First-principles data

PBEsol predicts that W2VHfN2 (Amm2) has a V/N of 12.4 A^3/atom.